Simulation summary

3C-SiC [F-43m, #216], Cu<sub>Si</sub> defect, 3C polytype, charge -1, spin 1, about C3v symmetry, nucleus: Si with 4 C at 1.82 to 1.90 Å, 3.03 Å from the atom with the most spin, mean of 3 alike / hybrid DFT (HSE06) (remark: the isotropic part lacks core polarization) / principal ²⁹Si hyperfine value (smallest in size): -4.43 MHz / principal ²⁹Si hyperfine value (middle in size): -4.54 MHz / principal ²⁹Si hyperfine value (largest in size): -6.63 MHz
diamond cubic Si [Fd-3m], B on Si's site next to Se on Si's site, charge 0, spin 1/2, about Cs symmetry, nucleus: Si with 3 Si at 2.34 to 2.35 Å and 1 Se at 2.51 Å, 4.02 Å from the atom with the most spin / hybrid DFT (HSE06) (remark: probably depends on the cell's size; the isotropic part lacks core polarization) / principal ²⁹Si hyperfine value (smallest in size): -8.18 MHz / principal ²⁹Si hyperfine value (middle in size): -8.22 MHz / principal ²⁹Si hyperfine value (largest in size): -37.9 MHz